First-principles data

1. CaPt<sub>2</sub>AuO<sub>6</sub> (calcium platinum gold oxide) (No. 12), B at the O position (3-fold site), 1 out of 18: DFT-PBEsol DOS within ~0.4 eV of E<sub>F</sub> 0.216 states/eV per atom